Computed values

r2SCAN with the gap of HSE06, with independent particles run on GaCrTeO6 [P4_2nm, #102], gap: HSE06, wavelength: 270, period: 74, width: 22, height: 111 finished: refractive index n of the film at 270 nm = 2.26, extinction coefficient k of the film at 270 nm = 0.05